We ran r²SCAN on nitrogen substituting for oxygen in amorphous indium gallium zinc oxide (In:Ga:Zn = 4:2:3) (charge -1, as a nitride ion, with N bonded to Ga at 1.86 Å, Zn at 1.99 Å, In at 2.08 Å, In at 2.17 Å) (remark: a learned potential made the glass) and found that its highest harmonic vibrational frequency of the defect atoms (host fixed) is 753 1/cm and its Bader charge q_Bader of that N is -1.54 e. When a W interstitial defect in alpha-quartz GeO2 is calculated with G0W0 from r2SCAN + r2SCAN relaxation energies (remark: a lower state may be missing; spin-orbit coupling matters here, and is left out; less sure for a partly filled d or f shell; an unsure finite-size correction; the host's gap may be too narrow; not converged with the cell's size; not checked against measurements), the (4+/2+) charge transition level above the VBM is 2.50 eV. We ran r²SCAN on a Ga atom (neighbours O at 1.86, 1.91, 1.95, 1.97 and 2.02 Å; H at 1.90 Å; nearest metal Zn at 2.86 Å; 1.9 Å from the defect) at interstitial H (charge 0; as H on metal; nearest metals Ga at 1.9 Å, Zn at 2.6 Å, Ga at 2.7 Å, Ga at 2.8 Å and In at 2.9 Å) in amorphous mixed oxide of indium, gallium and zinc in the atomic proportions 2:1:1 (remark: a learned potential made the glass; this method's Ga and In couplings were 30 to 70% too small in two measured radicals; the isotropic part lacks core polarization; this form is never the stable one in HSE06) and found that its Fermi contact term of the ⁶⁹Ga nucleus is -226 MHz, its ⁶⁹Ga hyperfine tensor principal component with the smallest absolute value is -203 MHz, its principal ⁶⁹Ga HFCC (middle in magnitude) is -237 MHz and its ⁶⁹Ga hyperfine tensor eigenvalue of greatest magnitude is -239 MHz. When the reaction Rh(C2H4)2Cp(g) + 49/2 H2O2(g) → Rh(s) + 9 CO2(g) + 31 H2O(g) is calculated with ωB97M-V with measured sublimation enthalpies (remark: this method missed its lab check), the enthalpy change of the reaction at 298 K is -81.51 eV.